Calculations on the (100) SnPd₅ surface (C2/m) (8.3 Å thick film) with HSE yield a vacuum work function of 4.75 eV. Calculations on BiYO₄ (C2/c) with GGA-PBEsol (remark: without LO-TO splitting) yield a top zone-centre optical mode of 615 cm-1. Calculations on the (100) AuCuCs₂Cl₂Br₄ surface (I4/mmm) (14.9 Å thick film) with SCAN+rVV10 (remark: doubtful: it includes the strain energy of another functional's geometry) yield a surface energy of 0.21 J/m^2. With optB88-vdW, we obtain for Zn₂AgBa (R-3m) a N(E) within ~0.2 eV of EF of 0.702 states/eV per atom and an average electron speed at the Fermi level of 5.085 10⁵ m/s.